Within HSE06, Ir substituting for Si (Ir$_{Si}$) in α-quartz silica (space group P3$_{2}$21) (charge 0, spin 3/2, about C1 symmetry, nucleus: Si with 4 O at 1.61 to 1.62 Å, 3.19 Å from the atom with the most spin) (remark: the isotropic part lacks core polarization) is found to have a ²⁹Si principal hyperfine coupling constant (smallest in magnitude) of -2.11 MHz, a median-magnitude eigenvalue of A(²⁹Si) of -2.54 MHz and a ²⁹Si principal hyperfine coupling constant of largest magnitude of -4.59 MHz.
N trapped at a vacancy of Si in palladium silicide (Pd$_{2}$Si) (space group P$\bar{6}$2m) (the lowest of the inequivalent Si sites, N next to 1 Si and 3 Pd, host Si displaced off the lattice sites, including the vacancy's formation, N taken from NH3 with release of H2, removed Si referred to the pure element) was studied in PBEsol on rescaled r²SCAN geometries (remark: not checked against measurements; the whole cell distorts, so it may depend much on the cell's size), where its solution energy E$_{sol}$ excluding zero-point energy equals 5.49 eV and its E$_{sol}$ incl. r2SCAN ZPE equals 5.05 eV.
Within optB88-vdW//rev-vdW-DF2, the reaction HCOOH* → HCOO* + H* on Ru(0001) precovered with 1.3 PhEt per nm² (1.59 nm² cell, PhEt: ethylbenzene) (remark: the same calculation in rev-vdW-DF2 missed its lab check on clean surfaces' barriers) is found to have a transition-state energy relative to the adsorbed reactant of 0.21 eV and a reverse activation barrier from the separately adsorbed products of 1.45 eV.
Within r²SCAN+rVV10, vacancy-compensated Gd-doped Pca2₁ Hf$_{0.5}$Zr$_{0.5}$O$_{2}$, Gd on 6.25% of cation sites and vacancies on 1.56% of O sites ((001) film at +1% biaxial strain, one quasi-random Hf15Zr15Gd2O63 cell, uniform polarization reversal through the tetragonal structure) (remark: this method missed its lab check; the tetragonal structure is no minimum here, so the path may pass by others; real films switch at far lower fields) is found to have an intrinsic coercive field from max. dE/dP along the path, forward switching of 10.5 MV/cm and an intrinsic coercive field from the maximum slope of the switching path, backward of 8.2 MV/cm.
Within HSE06, a near-interface C dangling bond with three Si back-bonds at SiO$_{2}$ on both polar faces of 4H-SiC, in model 2 (0.8 Å into the 4H-SiC from interface 2, the C face, (000-1), of 4H-SiC against SiO2, total charge 0, reaction: C• + H2 → C-H + H) (remark: one path at one site in one model; this method missed its lab check) is found to have a relative energy of the initial state (zero: separated neutral dangling bond and H$_{2}$ gas molecule) of -0.01 eV, an apparent activation energy relative to the separated neutral dangling bond and gas-phase H$_{2}$ of 0.93 eV, a final-state energy on the reaction path, measured from the unreacted neutral dangling bond and isolated H$_{2}$ of 0.17 eV and a reaction energy for infinitely separated reactants and products of 0.16 eV.
MoHOCl$_{2}$* → MoOCl$_{2}$* + H* on Mo(110) was studied in optB88-vdW//rev-vdW-DF2 (remark: this method puts whole depositions too far uphill; a pose with a barely broken bond is lower), where its reaction energy E$_{rxn}$, non-interacting separate adsorbates equals -0.16 eV.
zinc blende silicon carbide was studied in optB88-vdW//rev-vdW-DF2 (remark: not checked against measurements), where its harmonic-level free energy change on formation from the elements at 200 °C equals -0.241 eV atom⁻¹, its harmonic-level free energy change on formation from the elements at 300 °C equals -0.237 eV atom⁻¹ and its harmonic-level free energy change on formation from the elements at 400 °C equals -0.233 eV atom⁻¹.
A free-standing 0.49 nm diameter [110] nanowire of ruthenium aluminide (RuAl) (space group Pm$\bar{3}$m) (6 atoms per repeat, as Al3Ru3) was studied in PBEsol on rescaled r²SCAN geometries (remark: this method missed its lab check on elements' work functions; partly reconstructed from the ideal cut), where its Φ equals 4.19 eV.
Within ωB97M-V/SMD//B3LYP-D4, the aqueous process yielding SiF$_{2}$(OSiH$_{3}$)(OC(O)(CH$_{3}$)) + SiH$_{3}$(OH) from CH$_{3}$COOH + SiF$_{2}$(OSiH$_{3}$)$_{2}$ (undissociated molecules at 1 mol/L in pure water, no explicit solvent) (remark: checked against only a few measurements) is found to have a ΔG$_{rxn}$ at 25 °C of 39.8 kJ/mol and a change in electronic energy on reaction of 38.0 kJ/mol.
The reaction MoO2Cl2 → MoO2Cl* + Cl* at a full inhibitor layer of trimethoxy(propyl)silane (bound by Si(nPr)(OMe)3 + H* → SiC5H13O2* + CH4O; 2.5 per nm²), less one molecule per cell, on OH-terminated amorphous HfO$_{2}$ (6.7 OH nm⁻²) (1.19 nm² cell, gas at 10 Pa) was studied in transition-state theory on rev-vdW-DF2//r²SCAN+rVV10 (remark: not checked against measurements; from a constrained structure, not a true saddle; one patch of a glass that a learned potential made; with estimated vibrations), where its lg(k/s⁻¹) for the reaction starting from the adsorbed state, 400 °C equals 8.7.
Ag adatom on freestanding pristine 1H-WSe$_{2}$ monolayer, biaxially stretched by 2% (at the transition state for passing through) was studied in r²SCAN+rVV10, where its perpendicular distance from the mid-plane of the sheet equals 1.38 angstrom, its Bader charge of Ag equals 0.20 e, its Hirshfeld magnetic moment of Ag equals 0.01 μB, its total magnetic moment equals 1 μB, its shortest Ag-Se distance equals 2.37 angstrom and its shortest Ag-W distance equals 2.62 angstrom.
Within ωB97X-D3(BJ), gaseous AlH3(C2H4)⁻ (doublet, anion of: (ethylene)trihydridoaluminium) is found to have a zero-point energy correction of 1.882 eV.
C on Si's site next to interstitial H in β-Si3N4 (space group P63/m) (in its lowest form at each charge) was studied in DD-r²SCAN (remark: not checked against measurements), where its lowest principal value of the elastic dipole tensor for q = -1, E$_{F}$ = E$_{VBM}$ (positive = expansive) equals -16.5 eV, its middle eigenvalue of the elastic dipole tensor, charge state -1, E$_{F}$ at the valence band maximum (positive for lattice expansion) equals -5.0 eV and its P$_{max}$(q = -1, E$_{F}$ = E$_{VBM}$), largest eigenvalue of the elastic dipole tensor (positive = expansion) equals 4.9 eV.
the isolated neutral Hf–Pb diatomic system (lowest electronic state found, spin-unrestricted) was studied in scalar-relativistic LDA (remark: unlike r2SCAN's), where its N$_{α}$ − N$_{β}$ at R = 1.2 Å equals 2 and its N$_{α}$ − N$_{β}$ at R = 1.5 Å equals 0.00.
Hf(N(CH3)2)3Cp(NH) adsorbed on Hf/N-terminated HfN(100) was studied in rev-vdW-DF2, where its longest C-C bond length in the adsorbate equals 1.42 angstrom.
gaseous Hf(OC6H5)(CH3)Cp2 was studied in ωB97X-D3(BJ), where its μ$_{tot}$ equals 2.47 D.